First-principles data

| Formula | Space group | Case | expt. | Method | Calculated bandgap [eV] |
|---|---|---|---|---|---|
| 4H-Ag | P63/mmc | +1% uniaxial strain along [11-20] | unstrained Ag (phase not stated): band gap = 0 eV (a metal, no gap) | HSE06 | 0.00 |
| Au2GeO3 | Cc, monoclinic | - | - | r2SCAN0 | 2.54 |
| BaNaNbO6Pb | F-43m, cubic | - | - | HSE06 | 3.18 |
| Fe2Sn | P-3m1, trigonal | - | - | TASK | 0.00 |
| C12H4N2Se2 | P-1, triclinic | on the lattice of C12H4N2S2 | - | HISS | 1.04 |
| SrZn2F6 | C2/m | - | - | r2SCAN | 5.13 |
| In6N2P3Sb | Pm, monoclinic | - | - | SCAN | 0.00 |
| CdSe4Te2Zn5 | P31m, trigonal | -1.6% biaxial strain in the (0001) plane | - | HSE06 | 1.90 |